PBE+D3(BJ) predicts that a Vac_{Se}^0 center (site 3 of 3) in Ga2In2SSe3 [P3m1, #156] (32-atom simulation cell, with respect to the elemental phases) has a formation enthalpy of 3.02 eV. PET-OMat-S+D3(BJ) (machine-learned potential) predicts that a Vac_{Te}^0 center (6-fold site) in dibismuth tritelluride [R-3m, #166] ((0001) biaxial strain ε = -2.25%, 35-atom cell, Bi-rich limit) has a formation enthalpy of 1.50 eV. MACE-MPA-0+D3(BJ) (machine-learned potential) predicts that an Al_{P}^0 center in Al2PSb [P-4m2, #115] (32-atom simulation cell, with respect to the elemental phases) has a formation enthalpy of 2.57 eV. DFT-PBEsol predicts that a Vac_{Hf}^0 center in a sheet of TaHfS2Te2 (36-atom simulation cell, with respect to the elemental phases) has a formation enthalpy of 3.63 eV. PET-OMat-S (machine-learned potential) predicts that a Vac_{Si}^0 center (site 5 of 5) in tin silicide SnSi5 [P3m1, #156] (24-site supercell, μ_Sn at the Sn-rich limit) has a formation enthalpy of 3.29 eV. DFT-PBE gives a N_{i}^0 center in intermetallic TiMoAl6 [C2/m, #12] (24-atom simulation cell, with respect to the elemental phases) (remark: doubtful: it includes the strain energy of another functional's geometry) a formation enthalpy of 0.09 eV. r2SCAN+rVV10 predicts that a neutral S-on-Sn antisite (site 2 of 4) in Sn2S3Se [P3m1] (36-atom cell, from the pure elements) (remark: doubtful: it includes the strain energy of another functional's geometry) has a formation enthalpy of 2.72 eV. LAK gives a neutral O interstitial in RuB2 [Pmmn] (24-atom cell, B-rich) (remark: doubtful: it includes the strain energy of another functional's geometry) a formation enthalpy of 1.33 eV. DFT-PBEsol predicts that a neutral Lu vacancy in LuTe2 [P4/nmm] (24-atom cell, Te-rich) has a formation enthalpy of 0.35 eV. DFT-PBEsol gives a S_{i}^0 center in galena (lead monosulfide) (32-site supercell, μ_Pb at the Pb-rich limit) a formation enthalpy of 2.99 eV. DFT-PBE predicts that a neutral Si vacancy in C54 TiSi2 [Fddd] (36-atom cell, Si-rich) has a formation enthalpy of 2.44 eV. PET-OMat-S (machine-learned potential) predicts that a Vac_{In}^0 center in indium aluminum phosphide InAlP2 [P-4m2, #115] (32-atom simulation cell, with respect to the elemental phases) has a formation enthalpy of 4.18 eV.